compound, space group, system, functional, atomic volume [Å³ per atom]
CdMgSe₂, "R3m, rhombohedral", -1% biaxial strain in the (10-10) plane, DFT (PBEsol), 27.0